Computed values

| crystal | symmetry | case | method | remark | result |
|---|---|---|---|---|---|
| tetragonal RbCuFeTe2 | I-4m2, #119 | - | MACE-MPA-0 (machine-learned potential) | not the ground state | volume 28.4 Å³/atom |
| LuNbN2 | P63/mmc | - | SCAN+rVV10 | - | volume 11.5 Å³/atom |
| tetragonal Ba2IrO4 | I4/mmm, #139 | +2% (001) biaxial strain | r²SCAN | - | volume 15.9 Å³/atom |
| monoclinic C5FeS5 | C2/c, #15 | - | HSE06 | - | theoretical direct gap Eg,dir 2.897 eV; hole effective mass (harmonic mean over directions) 1.982 m0 |
| hexagonal BaHgSi | P6_3/mmc, #194 | - | MACE-MPA-0 (machine-learned potential) | - | Hill shear modulus 26.24 GPa; Hill Young's modulus EH 65.44 GPa; elastic stiffness c11 89.88 GPa; elastic stiffness c12 28.08 GPa; elastic stiffness c13 25.96 GPa; elastic stiffness c33 57.44 GPa |
| monoclinic CuSeO3 | P2_1/m, #11 | - | PBEsol | - | ρ 5.638 g/cc; average nearest-neighbor distance 1.874 angstrom; cell parameter a 5.063 angstrom; lattice constant b 7.360 angstrom; unit-cell parameter c 6.100 angstrom; conventional-cell β 99.12 deg |
| trigonal Pt2Co5Ni3 | P3m1, #156 | under 20 GPa | BEEF-vdW | - | D(E) averaged from about 0.2 eV below to about 0.2 eV above EF 1.040 states/eV per atom; spin polarisation in the vicinity of the Fermi level -70.27 %; largest local spin magnetic moment μ_spin 1.819 μ_B |
| Hf2Ti2In2AlGa | Pmm2 | - | HSE06 | - | volume 18.7 Å³/atom |
| In3NP2 | P3m1 | +1.6% biaxial strain in the (0001) plane, other dimensions held | r²SCAN | - | ΔE vs. the undeformed cell 5.892 meV per atom; half-trace of the in-plane stress tensor (compression negative) 2.730 GPa |
| tetragonal ordered Hf0.75Zr0.25Fe | I4/mmm, #139 | 50% unlike-species pairs, I4/mmm ordering | r²SCAN | - | D(E) averaged from about 0.4 eV below to about 0.4 eV above EF 0.442 states/eV per atom; E − E(P4/mmm ordering) 0.637 meV per atom |
| monoclinic Ag2HgSiSTe3 | Cm, #8 | - | r2SCAN+D4 | doubtful: it includes the strain energy of another functional's geometry | formation energy per atom -0.19 eV/atom |
| orthorhombic H5NCl2 | Imm2, #44 | under +3.6% shear between [010] and [001] | r2SCAN+D3(BJ) | - | electron effective mass m* 0.46 m0 |